{"compound": "a free-standing (101) film of 6 cation layers cut from anatase (I41/amd) TiO2", "system": "2×1 cell, bare, doped with 2 Ga for Ti and 1 O vacancy per 39 Å² cell, dopants in the second cation layer", "method": "r2SCAN on r2SCAN+rVV10 geometries", "remark": "not checked against measurements", "solution energy (taking up β-Ga2O3 and giving off rutile TiO2) [eV per Ga]": 0.920, "change in vacuum-level offset upon doping (face nearer the dopants minus far face) [eV]": -0.08}
{"compound": "t-ZrO₂ (101) slab in vacuum (P42/nmc, 6 cation layers)", "system": "indexed on a 3.6 × 3.6 × 5.2 Å cell, bare, doped with 2 Ga for Zr and 1 O vacancy per 45 Å² cell, dopants in the second cation layer", "method": "r2SCAN on r2SCAN+rVV10 geometries", "remark": "not checked against measurements", "Ga solution energy with β-Ga₂O₃ as the Ga source and monoclinic ZrO₂ as the sink [eV per Ga]": 0.558, "change in vacuum-level offset upon doping (face nearer the dopants minus far face) [eV]": -0.20}
{"compound": "freestanding Hf₀.₅Zr₀.₅O₂ membrane with (001) faces and 6 cation layers, derived from the polar oIII polymorph (Pca2_1)", "system": "polar axis c, Hf and Zr in alternate planes, 1×2 cell, with 2 × (OH⁻ added on the positive face and H⁺ added on the negative face), doped with 2 Ga for Hf and 1 O vacancy per 53 Å² cell, dopants in the outermost cation layer at the polarization's positive face", "method": "r2SCAN+rVV10", "remark": "not checked against measurements", "Ga solution energy with β-Ga₂O₃ as the Ga source and monoclinic HfO₂ as the sink [eV per Ga]": 0.106}